DFT results

With rev-vdW-DF2, we obtain for the band of the O-H stretch of OH bonded to Hf (one mode per cell) at the reacting site before the step OH* + EtSH → SEt* + H2O on hydroxylated m-HfO$_{2}$($\bar{1}$11) (2.3 terminal OH and 2.3 μ-OH per nm²) (1.3 nm² supercell) (remark: such values missed their lab check in r2SCAN+rVV10) a harmonic wavenumber of 3684 cm-1.
Calculations on the band of the skeletal bend at B bonded to two Cl and Si (mixed with the skeletal bend at Si bonded to B and three Si; motion of the slab's own bonds; one mode per cell) at the reacting site after the step Si-H* + BCl3 → Si-BCl2* + HCl on H-passivated Si(100)-2×1 surface made up of H–Si–Si–H dimers (1.2 nm² supercell) with r²SCAN+rVV10 (remark: the product may have lower forms; less sure, as it couples to atoms that were held) yield a harmonic wavenumber of 427 cm-1.
With rev-vdW-DF2, we obtain for the band of the scissor of CH2 bonded to C and N (mixed with the antisymmetric deformation of CH3 bonded to C; 2 modes per cell) at the reacting site after the step O-H* + O-Hf(NEtMe)3* → (O)2Hf(NEtMe)2* + HNEtMe (earlier: Hf(NEtMe)4 binds at O-H and loses NEtMe as HNEtMe) on amorphous SiO2 with 4.1 OH per nm² (1.5 nm² cell) (remark: such values missed their lab check in r2SCAN+rVV10; one small patch, and a learned potential made the glass; the product may have lower forms) a harmonic wavenumber (intensity-weighted mean) of 1425 cm-1.
With HSE06 at r²SCAN's lattice, we obtain for C on Si's site next to Mg on Si's site in β-Si3N4 (space group P63/m) (charge -2, C1 symmetry, local vibrational mode: the 2nd highest of 3 found about its light atoms) (remark: further local modes may be missing) a harmonic wavenumber of 1219 cm-1.